Simulation summary

Calculations on scandium tantalate (I-4m2) with DFT (PBEsol) yield a static permittivity of 30.3.

With DFT (r2SCAN), we obtain for a (010) surface slab of rhodium silicide (film thickness ~9 Å) a work function of 4.58 eV.

Calculations on a Heusler ScAu2In(110) slab (film thickness 9.5 Å) with DFT (r2SCAN) yield a mean distance to the nearest neighbour of 2.886 Å, a distance between the film's outermost nuclei of 7.451 Å and a shortest distance between two atoms of 2.849 Å.

With DFT (PBE), we obtain for a neutral vacancy on the As sublattice (next to 1 Al and 3 Ga) in CuPt-ordered Ga0.5Al0.5As (28-atom supercell, elemental reference states) (remark: doubtful: it includes the strain energy of another functional's geometry) a defect formation energy of 3.23 eV.

Calculations on ordered GaSe0.25S0.75 (Imm2) with PBE+D3(BJ) yield a lattice constant a of 3.650 Å, a lattice constant b of 31.22 Å and a lattice constant c of 6.316 Å.

With DFT (PBEsol), we obtain for a neutral vacancy on the Al sublattice (next to 3 As and 1 P) in ordered AlP0.5As0.5 (Pmn2_1) (32-atom host supercell) a mean outward shift of the defect site's first shell of neighbours of -0.178 Å and a largest shift of a host atom of 0.215 Å.

Calculations on a neutral N-on-C antisite (site 1 of 2) in Ti4C3N (R-3m) (32-atom cell, from the pure elements) with SevenNet-0 (machine-learned potential) yield a defect formation energy of -1.78 eV.

Calculations on an isolated sheet of ordered WTe0.25S1.75 with hybrid DFT (HSE06) (remark: doubtful: the step to a band edge, which was taken from another method's bands, may not hold here) yield an electron affinity of 5.64 eV.

Calculations on a (110) surface slab of boron nitride (film thickness ~8 Å) with PBE0@PBE yield an ionization energy of 7.89 eV.

Calculations on a neutral vacancy on the Ca sublattice in ordered Sr0.5Ca0.5CuO2 (P4/mmm) (32-atom supercell, elemental reference states) with DFT (PBEsol) yield a defect formation energy of 7.63 eV.

With DFT-LDA, we obtain for a gallium bismuthide(001) slab (P4/nmm) (film thickness 14.1 Å) a calculated band gap of 0.00 eV.

Calculations on Mg2CdZn3Se6 (P31m) with hybrid DFT (HSE06) (remark: doubtful: it includes the strain energy of another functional's geometry) yield an energy of mixing from MgZnSe2 and CdZnSe2 in the P3m1 structure of -0.585 meV/atom.

Calculations on an ordered MgSn0.5Si0.5N2(100) slab (I-4) (film thickness 9.5 Å) with DFT (PBE) yield a mean distance to the nearest neighbour of 1.875 Å, a distance between the film's outermost nuclei of 8.737 Å and a shortest distance between two atoms of 1.726 Å.

With hybrid DFT (HSE06), we obtain for a neutral vacancy on the P sublattice (next to 4 Al) in ordered In0.5Al0.5P (P-4m2) (32-atom host supercell) a calculated gap between filled and empty levels of 0.000 eV and a largest spin moment on one atom of 0.051 μB.

With r2SCAN+D3(BJ), we obtain for the (001) surface of anhydrite (CaSO4) (Cmcm) (14.0 Å film) an ionization energy of 7.47 eV.

Calculations on the (110) surface of zinc-blende GaAs (F-43m) (22.0 Å film) with bond-order (force field) yield a surface energy of 1.09 J/m2. In the lab, the (110) surface of GaAs (F-43m) shows a surface energy of 0.76 J/m² ((110) face, fracture surface energy).